DFT results

crystal	functional	B-Cl bond length in the transition state (breaking bond) [Å]	transition-state imaginary-mode wavenumber with immobile slab atoms, sign dropped [1/cm]	Bader charge on the adsorbate in the transition state (net) [e]	ZPE correction to Ea,fwd [eV]
dissociation of adsorbed BCl₂ into adsorbed BCl and Cl on Mo(110)	rev-vdW-DF2	2.18	156	-0.95	-0.02